Computed values

crystal	case	method	remark	result
step in which adsorbed HCOOH and adsorbed Br react to give adsorbed HCOO and adsorbed HBr on Mo(111)	-	RPBE//rev-vdW-DF2	not checked against measurements	ΔE_r (each adsorbed species calculated separately) 1.28 eV
the reaction OCHCC(O)O* → CHCC(O)O* + O* on Ir(100)	-	rev-vdW-DF2	not checked against measurements	ΔE_r (each adsorbed species calculated separately) 0.26 eV
Ta(110) with its terrace covered by 0.8 F per nm²	etch step *TaF4 + *F → TaF5(g) (the Ta is an adatom, and takes F from the terrace), 1.23 nm² supercell	r2SCAN+rVV10	not checked against measurements	reaction energy, final state the adsorbed product in its most stable form found 1.15 eV
the reaction H2* → 2 H* on Rh(111) precovered with 11.9 F per nm²	1.01 nm² cell	optB88-vdW//rev-vdW-DF2	not checked against measurements	ΔE_r (each adsorbed species calculated separately) 0.75 eV